DFT results

[r2SCAN+rVV10] film of Ru(0001) on N-terminated ε-TaN-structured TaN(11−21): work of separation = 3.43 J/m², work of adhesion (at most twice the metal's surface energy) = 3.43 J/m², contact angle = 86.8 degrees, spacing = 1.29 Å
[r2SCAN+rVV10] film of cubic ZnSe(100) on orthorhombic Sr3P4(110): work of separation = 0.869 J/m², shortest distance across = 2.35 Å, interface dipole = 1.85 eV
[r2SCAN+rVV10] Pnma CoB(110) on Fm-3m TiN(100): work of separation = 2.69 J/m², shortest distance across = 1.50 Å, contact potential = 2.48 eV
[r2SCAN+rVV10] film of orthorhombic TiGe2(010) on rhombohedral Ga2O3(0001) (remark: this method failed a lab check: work of separation): work of separation = 1.11 J/m²